First-principles data

hybrid DFT (HSE06) run on Al₇P₂AsSb₄ (space group R3m), Sn substituting for Sb (SnSb) (site 1 of 4), substituted fraction x = 1/16 (remark: doubtful: differences from other cells or methods may come from unequal k-meshes, smearings or other settings) finished: calculated width of the largest electronic gap close to E_F = 0.562 eV
PET-OMat-S (machine-learned potential) run on FeNiCu2 (space group P4mm) finished: heat of formation = 0.03 eV/atom
TASK run on Ir2PtCuAl8 (space group P422), neutral Pt-on-Ir antisite (next to 8 Al and 2 Cu), 24-atom cell finished: DOS near E_F (about ±0.4 eV) = 0.362 states/eV per atom
HISS run on TiNbMo₆ (space group P4/mmm), neutral antisite Ti on the Nb sublattice (TiNb), simulation box of 32 atoms finished: DOS near E_F (about ±0.4 eV) = 0.578 states/eV per atom